DFT (PBEsol) gives a thin film exposing the (101) face of RuNiSi4 (about 13 Å thick ({111} on the underlying cubic axes), with Al for the outermost Si) an average nearest-neighbor distance ⟨dNN⟩ of 2.317 Å, a thickness between the outermost atoms of 11.01 Å and a nearest-neighbour distance from a substitution site to the rest of the slab of 2.325 Å. HSE06@PBE gives a nanosheet of ordered Hf0.5Zr0.5S2 (C2/m) (1 layer) an ionisation energy of 6.91 eV. MACE-MPA-0 (machine-learned potential) predicts that a neutral interstitial O atom in galena (lead(II) sulfide) (Fm-3m) (32-atom cell, S-rich) has an E_form of -0.72 eV. MACE-MPA-0+D3(BJ) (machine-learned potential) gives Al4As3PO16 (I-4) a G_VRH of 18.53 GPa, a VRH Young's modulus of 42.42 GPa, an elastic modulus C11 of 36.94 GPa, an elastic modulus C12 of 1.44 GPa, an elastic modulus C13 of 15.66 GPa and an elastic modulus C33 of 49.44 GPa. DFT (PBE) gives the (010) surface of InGaAsSb (Pmm2) (11.0 Å film) an E_surf of 0.41 J m-2. DFT (PBEsol) gives a neutral vacant O site (next to 2 Ti and 1 V) in HfTi2VO8 (P2/m) (24-atom cell) a cell spin magnetic moment of 4 Bohr magnetons. DFT (PBEsol) gives ordered In0.2Ga0.8Sb (Cm) (remark: doubtful: the k-mesh, or the interpolation on it, may be too coarse) a unit cell dimension a of 7.554 Å, a lattice parameter b of 4.412 Å and a c-axis length of 18.07 Å. In the lab, GaAs (cubic, F-43m) shows a bulk modulus of 75 GPa. DFT (PBEsol) predicts that rock-salt GaAs (Fm-3m) has a B0 of 83 GPa.